According to r2SCAN, the Ti-Ca pair (TiGa–CaGa) in monoclinic gallium oxide (charge 0, on the Ga site with 6 O at 1.94 to 2.07 Å, atom: Ti with 6 O at 1.81 to 2.11 Å, part of the defect) has a ground-state Bader charge of Ti of 2.33 e.
At the r2SCAN on r2SCAN+rVV10 geometries level, a surface Ti atom (bonded to 5 N, and to Br of the adsorbate; level with the adsorbate-free surface's top heavy atom) beside adsorbed atomic Br on bare TiN(100) (coverage 0.86 per nm²) shows a ground-state Bader charge of Ti of 1.90 e and a net Bader charge of the core-ionized titanium atom, core-hole charge included of 1.52 e.
According to r2SCAN on r2SCAN+rVV10 geometries, a surface Ti atom (bonded to 8 Si, and to N of the adsorbate; 0.1 Å above the adsorbate-free surface's top heavy atom) beside intact adsorbed W(NtBu)2(NMe2)2 on bare C54-TiSi2(001) (coverage 0.64 per nm²) (remark: the thin slab distorts; the surface is metastable, as it has a lower form; partly dissociated, with a bond stretched by over 18%; a bond of the surface opens) has a ground-state Bader charge of Ti of 1.41 e and a net Bader charge of the core-ionized titanium atom, core-hole charge included of 1.01 e.
According to r2SCAN, a Ti atom (bonded to 5 N at 2.02 to 2.17 Å and 1 O at 2.15 Å; bonded to the added O; 4.4 Å into the electrode from the electrode's other outer plane) at O on N's site (4.4 Å into the electrode from the electrode's outer plane) in a stack of monoclinic HfO2(010) between TiN(001) electrodes with 7.5 more O per nm² (remark: one small model of the interface) has a ground-state Bader charge of Ti of 1.92 e.
According to r2SCAN on r2SCAN+rVV10 geometries, a Ti atom (bonded to 4 Cl, and to O of the surface) of intact adsorbed TiCl4 on (001)-oriented anatase TiO₂ after surface hydroxylation (4.7 × 10¹⁴ terminal OH groups/cm²) (adsorbed at an areal density of 0.78/nm²) (remark: the real surface's full reconstruction is left out; a bond of the surface opens; less sure, as electrons probably drifted into a level that the hole pulls down) has a net Bader charge of the core-ionized titanium atom, core-hole charge included of 1.85 e and an adsorbate Bader electron gain in the core-hole state (overstates charge transfer) of 0.47.
According to r2SCAN, the vacancy-Ti pair (VN–TiSi) in β-silicon nitride (charge +3, on the N site with 3 Si at 1.73 Å, atom: Ti with 4 N at 1.85 to 2.27 Å, part of the defect) has a ground-state Bader charge of Ti of 2.01 e.
According to r2SCAN on r2SCAN+rVV10 geometries, a surface Ti atom (bonded to 9 Ti, and to 2 C and 2 O of the adsorbate; 0.3 Å above the adsorbate-free surface's top heavy atom) beside reacted Mo(CO)6 (split into C4MoO4 (on Ti), C (on Ti), O (on Ti) and CO (on Ti)) on bare Ti(0001) (coverage 0.84 per nm²) (remark: other products may be lower) has a ground-state Bader charge of Ti of 1.26 e and a net Bader charge of the core-ionized titanium atom, core-hole charge included of 0.78 e.